First-principles data

compound; symmetry; case; theory; remark; result
LuBi2O4Cl; P4/mmm; -; HSEsol; -; computed smallest direct gap 2.570 eV
Pd3Cd2; I4/mmm; -; HSE06; without LO-TO splitting; highest zone-center phonon 183 cm-1
NiCuPb2; P-3m1; -; PBEsol; -; "elastic constant C13 70.24 GPa; elastic constant C33 131.9 GPa; elastic constant C44 50.45 GPa; Poisson's ratio (Hill average) 0.326; longitudinal speed of sound in a polycrystal 3.393 km/s; transverse speed of sound in a polycrystal 1.723 km/s"
Au2Al; C2/m; -; PBEsol; -; lowest optical phonon at the zone centre (negative if imaginary) 56.32 cm⁻¹
Y3NiZn2Al3; P-62m; -; PBEsol; -; bulk modulus 85 GPa
NaKInGaF6; F-43m; +4.5% shear strain between [001] and [110]; r2SCAN+D3(BJ)-ATM; -; computed smallest direct gap 4.468 eV
ordered Sn0.25Si0.75; P-4m2; at 2 GPa; r2SCAN; -; computed band gap 0.3 eV
Ba2ZnCd3Ge4; C222; -; LDA; -; density of states within about 0.2 eV of the Fermi level 0.216 states/eV per atom
LiMg2NTe; P4/mmm; -; PET-OMAD-S (machine-learned potential); -; "lowest optical phonon at the zone centre (negative if imaginary) 141.1 cm⁻¹; mean lattice thermal conductivity at 300 K 5.729 W/(m K); lattice thermal conductivity across the c axis at 300 K 6.600 W/(m K); lattice thermal conductivity along the c axis at 300 K 3.988 W/(m K); mean lattice thermal conductivity at 300 K with a single isotope of each element 5.964 W/(m K)"
La2Ni2AsP; P-6m2; -; HSE06; -; formation energy -1.3 eV/atom
CaFe2SiP; I4mm; -; r2SCAN; -; "lattice constant a 3.870 Å; lattice constant c 9.723 Å; density 4.809 g/cm³; mean distance to the nearest neighbour 2.372 Å"
TaMoN2; Pmm2; -; HSE06; -; formation energy -0.8 eV/atom
ZrPtS3Te; P3m1; -1% biaxial strain in the (0001) plane; LDA; -; computed band gap 0.0 eV
CdLa3O; Pm-3m; +2% uniaxial strain along [110], other dimensions held; HSE06; -; lowest optical phonon at the zone centre (negative if imaginary) 71.76 cm⁻¹
NaInSe2; P-6m2; -; WC; -; formation energy -0.6 eV/atom
PtIn2; Fm-3m; +1.5% shear strain between [110] and [001]; r2SCAN; -; "density of states within about 0.2 eV of the Fermi level 0.363 states/eV per atom; mean Fermi velocity 11.89 10⁵ m/s; energy relative to the unstrained cell 0.518 meV/atom; shear stress 0.475 GPa"
Heusler ZrPd2Al; Fm-3m; +3% biaxial strain in the (001) plane; MACE-MPA-0 (machine-learned potential); -; "energy relative to the unstrained cell 5.125 meV/atom; mean in-plane stress, positive in tension 2.063 GPa"
FrGaTe2; P63/mmc; -; HSE12s; -; computed band gap 0.4 eV
Mg6PtAg; I4/mmm; -; PBEsol; -; volume 19 Å³/atom
ordered Sn0.2Ge0.2Si0.6; R3m; -; PET-MAD-S 1.6 (machine-learned potential); -; "lowest optical phonon at the zone centre (negative if imaginary) 46.62 cm⁻¹; mean lattice thermal conductivity at 300 K 33.98 W/(m K); lattice thermal conductivity across the c axis at 300 K 41.02 W/(m K); lattice thermal conductivity along the c axis at 300 K 19.88 W/(m K); mean lattice thermal conductivity at 300 K with a single isotope of each element 38.38 W/(m K)"
Ti3Zn2In; Cmmm; -; r2SCAN+D3(BJ); -; "density of states within about 0.2 eV of the Fermi level 0.500 states/eV per atom; spin polarisation near the Fermi level 16.19 %; largest spin moment on one atom 0.894 μB"
IrSbP; P21/c; -; LDA; doubtful: it includes the strain energy of another functional's geometry; formation energy -0.6 eV/atom
ZnIn2SnN4; I-4; -; PBEsol; -; formation energy 0.0 eV/atom
AsTe2; C2/m; -; r2SCAN; -; volume 30 Å³/atom
InB3Sb2As2; Amm2; -; MACE-MPA-0 (machine-learned potential); without LO-TO splitting; highest zone-center phonon 453 cm-1
L-SbOF; -; -; HSE06+BSE; -; refractive index at 589 nm with excitons 2.214
As4S3O; P1; -3% biaxial strain in the (001) plane; r2SCAN+D3(BJ); without LO-TO splitting; highest zone-center phonon 561 cm-1
Hf2ZrCrN2; Amm2; -; PBEsol; -; "density of states within about 0.4 eV of the Fermi level 0.613 states/eV per atom; spin polarisation near the Fermi level 4.51 %; highest zone-centre vibration of the computed cell 611.4 cm⁻¹; largest spin moment on one atom 0.894 μB"
ZrAuCu4; F-43m; +0.8% biaxial strain in the (111) plane; PBEsol; -; "density of states within about 0.2 eV of the Fermi level 0.560 states/eV per atom; energy relative to the unstrained cell 1.677 meV/atom; mean in-plane stress, positive in tension 2.376 GPa"
chalcopyrite ZnGeAs2; -; +3.6% biaxial strain in the (110) plane; PBEsol; -; lowest optical phonon at the zone centre (negative if imaginary) 70.73 cm⁻¹
Sr2OsRuFe2Si4; C222; -; r2SCAN; not the ground state; volume 18 Å³/atom
La6Te4SO; C2/m; -; MACE-MPA-0 (machine-learned potential); -; bulk modulus 58 GPa